DFT results

1. Cs2MnP2O7 (No. 62): r²SCAN+U shear modulus 15.0 GPa, Young's modulus 39.2 GPa, Poisson ratio 0.31, density 3.76 g/cm³, hydrostatic bulk modulus 31.4 GPa, universal anisotropy index 0.98 [lab value: density 3.775 g/cm³ (calculated from X-ray cell)]
2. Zr4CTe5 (No. 12): r²SCAN+rVV10 shear modulus 37.6 GPa, Young's modulus 92.7 GPa, Poisson ratio 0.23, density 6.78 g/cm³, hydrostatic bulk modulus 57.2 GPa, universal anisotropy index 0.21
3. TiAuGa (No. 194): r²SCAN shear modulus 55.3 GPa, Young's modulus 146 GPa, Poisson ratio 0.32, density 10.6 g/cm³, hydrostatic bulk modulus 130 GPa, universal anisotropy index 0.15
4. Y4P2Te (No. 166): r²SCAN+rVV10 shear modulus 39.3 GPa, Young's modulus 98.7 GPa, Poisson ratio 0.26, density 4.86 g/cm³, hydrostatic bulk modulus 67.6 GPa, universal anisotropy index 0.67
5. Y12Co5In (No. 71): r²SCAN shear modulus 30.7 GPa, Young's modulus 77.6 GPa, Poisson ratio 0.27, density 5.47 g/cm³, hydrostatic bulk modulus 55.0 GPa, universal anisotropy index 0.08
6. B20 RuGe: r²SCAN shear modulus 89.7 GPa, Young's modulus 232 GPa, Poisson ratio 0.29, density 10.1 g/cm³, hydrostatic bulk modulus 187 GPa, universal anisotropy index 0.80
7. Sr4Pt3Cu (Pmm2): r²SCAN shear modulus 24.1 GPa, Young's modulus 62.1 GPa, Poisson ratio 0.29, density 7.76 g/cm³, hydrostatic bulk modulus 48.9 GPa, universal anisotropy index 0.15
8. MnPdCu6 (No. 187): r²SCAN shear modulus 45.0 GPa, Young's modulus 123 GPa, Poisson ratio 0.37, density 9.10 g/cm³, hydrostatic bulk modulus 153 GPa, universal anisotropy index 0.51
9. Y8GeAs4S3 (R-3m): r²SCAN shear modulus 58.2 GPa, Young's modulus 142 GPa, Poisson ratio 0.22, density 5.20 g/cm³, hydrostatic bulk modulus 84.0 GPa, universal anisotropy index 0.47
10. DyS (No. 225): r²SCAN shear modulus 49.0 GPa, Young's modulus 127 GPa, Poisson ratio 0.30, density 7.75 g/cm³, hydrostatic bulk modulus 106 GPa, universal anisotropy index 3.5
11. ScCuAuIn (No. 216): r²SCAN shear modulus 33.3 GPa, Young's modulus 91.1 GPa, Poisson ratio 0.37, density 9.85 g/cm³, hydrostatic bulk modulus 114 GPa, universal anisotropy index 4.3
12. YMn2GaC (No. 63): r²SCAN shear modulus 64.2 GPa, Young's modulus 157 GPa, Poisson ratio 0.22, density 6.11 g/cm³, hydrostatic bulk modulus 92.9 GPa, universal anisotropy index 0.21